Computed values

CaRuRhP2 [I-4m2] by SevenNet-l3i5 (machine-learned potential) => lowest optical phonon at the zone centre (negative if imaginary) 136.4 cm⁻¹
As2Au6O6SSe [No. 146] by PBEsol => formation energy -0.25 eV per atom